First-principles data

| Crystal | Symmetry | Case | Method | Remark | Defect formation enthalpy ΔHf [eV] |
|---|---|---|---|---|---|
| AlGa₆InN₈ | P4̄m2 | neutral indium-on-gallium antisite defect (In_Ga) (site 1 of 2), relative to the pure elements, supercell of 32 atoms | PET-OMat-S (machine-learned potential) | - | 1.42 |
| CGaNbTi | P6₃mc | neutral gallium-site vacancy (V_Ga), relative to the pure elements, supercell of 32 atoms | r2SCAN | - | 2.93 |
| HgIr₂O₆ | P3̄1m | neutral oxygen self-interstitial (Oᵢ), relative to the pure elements, supercell of 27 atoms | r2SCAN | - | 1.37 |
| La₅S₈Y₃ | R3̄m | neutral yttrium-on-lanthanum antisite defect (Y_La) (site 1 of 3), relative to the pure elements, supercell of 32 atoms | HSE06 | doubtful: it includes the strain energy of another functional's geometry | 0.22 |